Calculated properties

PBEsol gives Cu_4 on H-terminated Si(100)-(2×1), one H per dimer atom (unreacted with the surface) (remark: the same calculation in r2SCAN+rVV10 missed its lab check; an atom lies within the surface; rests on an intact structure that is metastable against reacting with the surface; the flat form isn't level) an energy of the heaped or upright form less the flat-lying form of 0.03 eV.
r²SCAN+rVV10 predicts that a 6-atom Pt cluster on Cu(100) (unreacted with the surface) (remark: this method missed its lab check; a larger cell may hold a lower, longer shape; rests on an intact structure that is metastable against reacting with the surface) has an energy of the heaped or upright form less the flat-lying form of 1.20 eV.
r²SCAN+rVV10 predicts that a 3-atom Ir cluster on a free monolayer of MoS2, with one top S in 16 missing (unreacted with the surface) (remark: this method missed its lab check) has an energy of the heaped or upright form less the flat-lying form of 1.28 eV.
r²SCAN+rVV10 gives a 3-atom Ni cluster on α-cristobalite SiO2(101) with 4.9 single silanols per nm² (unreacted with the surface) (remark: this method missed its lab check; rests on an intact structure that is metastable against reacting with the surface; the flat form isn't level) an energy of the heaped or upright form less the flat-lying form of 0.00 eV.
PBEsol predicts that Ir_3 on clean IrO$_{2}$(110) (unreacted with the surface) (remark: the same calculation in r2SCAN+rVV10 missed its lab check; the thin slab distorts) has an energy of the heaped or upright form less the flat-lying form of 0.38 eV.
r²SCAN+rVV10 predicts that a 5-atom Ir cluster on TiN(111), with a full layer of NH in the places of the next N (unreacted with the surface) (remark: this method missed its lab check; a lower flat form between the capping groups may have been missed; rests on an intact structure that is metastable against reacting with the surface; an idealized termination) has an energy of the heaped or upright form less the flat-lying form of -1.78 eV.
r²SCAN+rVV10 gives In5/Ru(0001) (unreacted with the surface) (remark: this method missed its lab check; a larger cell may hold a lower, longer shape; the program warned about an electronic state; the heaped form may be barely stable, or a saddle) an energy of the heaped or upright form less the flat-lying form of 0.90 eV.
rev-vdW-DF2 predicts that a 4-atom Sn cluster on graphene (unreacted with the surface) (remark: the same calculation in r2SCAN+rVV10 missed its lab check; the heaped form may be barely stable, or a saddle) has an energy of the heaped or upright form less the flat-lying form of 0.31 eV.
PBEsol predicts that Ru_3 on clean MgO(100) (unreacted with the surface) (remark: the same calculation in r2SCAN+rVV10 missed its lab check; its magnetic state differs between methods) has an energy of the heaped or upright form less the flat-lying form of -0.38 eV.
rev-vdW-DF2 gives a 6-atom Pt nanocluster on the clean (10-10) face of wurtzite-type ZnO (unreacted with the surface) (remark: the same calculation in r2SCAN+rVV10 missed its lab check; rests on an intact structure that is metastable against reacting with the surface) an energy of the heaped or upright form less the flat-lying form of -0.56 eV.
PBEsol predicts that the clean m-HfO$_{2}$(-111) surface with an adsorbed Ru_4 cluster (unreacted with the surface) (remark: the same calculation in r2SCAN+rVV10 missed its lab check) has an energy of the heaped or upright form less the flat-lying form of -0.03 eV.
rev-vdW-DF2 gives a 6-atom W cluster on bare α-MoO3(010) (unreacted with the surface) (remark: the same calculation in r2SCAN+rVV10 missed its lab check; an atom lies within the surface; rests on an intact structure that is metastable against reacting with the surface; the flat form may be barely stable, or a saddle; the flat form isn't level) an energy of the heaped or upright form less the flat-lying form of -1.08 eV.